Simulation summary

According to HSE06//r2SCAN+rVV10, the reaction OH(surface) + 1/2 F2(g) → F(surface) + 1/2 O2(g) + 1/2 H2(g) on OH-covered m-ZrO₂(1̄11) with 4.5 nm⁻² bridge-bonded OH, after one-for-one F-for-OH exchange of 0.8 OH nm⁻² (1.33 nm² cell) (remark: not checked against measurements) has a mean reaction energy (from zero up to this coverage) of -0.96 eV.
At the r2SCAN+rVV10 level, a pseudomorphic Ru overlayer on bare TiN(111)-Ti (remark: this method missed its lab check on wetting; the slab's magnetism may be an artefact) shows an energy per atom to add monolayer 1 from the unstrained bulk metal (negative if it wets) of -0.18 eV, an energy per atom to add monolayer 2 from the unstrained bulk metal of 0.97 eV, an energy per atom to add monolayer 3 from the unstrained bulk metal of 0.43 eV, a change in surface energy from the first monolayer, against the bulk metal of -0.37 J/m² and a binding energy per atom of the first monolayer against free atoms (positive if bound) of 6.85 eV.
According to B2GP-PLYP-D3(BJ)//ωB97X-D3(BJ), gaseous Ga(C5Me5)Me (name: methyl(pentamethylcyclopentadienyl)gallium) (remark: not checked against measurements) has a vertical ionization energy of 5.80 eV, an adiabatic ionization energy of 4.81 eV, a vertical electron affinity of 0.59 eV, an adiabatic electron affinity (the anion is rearranged) of 1.45 eV and an anion vertical detachment energy (the anion is rearranged) of 2.17 eV.
At the harmonic transition-state theory on RPBE//rev-vdW-DF2 level, the reaction SiH3OCH(CH2N(CH3)2)(CH3)* → dmap* + SiH3* on Si-terminated NiSi2(111) (dmap: 1-dimethylamino-2-propoxide) (remark: it probably has a faster way to split) shows a log10 of the backward rate constant in s⁻¹ (300 °C, per site at unit coverages) of -3.5 and a log10 of the reaction probability per collision from the gas (300 °C) of -17.9.
According to r2SCAN ΔSCF on r2SCAN+rVV10 geometries, a surface Zn atom (bonded to 4 O; 1.6 Å below the adsorbate-free surface's top heavy atom) beside the adsorbed product of the step Ta(NMe2)5 → Ta(NMe2)4* + NMe2* on clean amorphous InGaZnO₄ surface (coverage 0.86 per nm²) (remark: its lab check passed, but had no case like this; one small patch, and a learned potential made the glass; the product may have lower forms) has a core-level Zn 2p3/2 binding-energy shift (relative to the substrate's own line) of -0.10 eV, an initial-state part of the Zn 2p3/2 shift (relative to the substrate's own line) of -0.08 eV and a final-state (screening) part of the Zn 2p3/2 shift (relative to the substrate's own line) of -0.02 eV.
At the PBEsol ΔSCF on r2SCAN+rVV10 geometries level, a C atom (bonded to H, N and 2 C; one of 2 alike) of intact adsorbed SiH3(NiPr2) on bare Si(100), with buckled dimers (p(2×2)) (coverage 0.85 per nm²) (remark: its lab check passed, but had no case like this; at best metastable, as a reacted form is lower) shows a core-level C 1s binding energy (from the vacuum level of the adsorbate-free surface, calibrated to one measured line) of 291.14 eV.
At the r2SCAN+rVV10 level, O vacancy near the amorphous SiO₂/amorphous InGaZnO₄ interface (model 2) (5.4 Å into the amorphous SiO2 from interface 1, total charge 0, reaction: Si-Si + a free H atom → Si• + H-Si, or a bridge of H) (remark: one path at one site in one model; the start was held apart, and is no minimum; not checked against measurements) shows a reaction energy (final less initial state) of -1.07 eV.
According to PBEsol+SOC + Landauer transport, the fcc Ir(111) / melt-quenched TiN (≈ 5 Å) / fcc Ir(111) trilayer (the lowest in energy of 3 small samples, listed from the bottom up, close-packed rows parallel, the two leads aligned) (remark: the same calculation in r2SCAN missed its lab check on sharp joins of pure metals; a learned potential made the glass; the film has reacted with the leads) has a specific resistance of 3.01 fΩ m², a mean electron reflection probability of 84.5 % and a Landauer conductance per area of 0.2810 ×10¹⁵ S/m².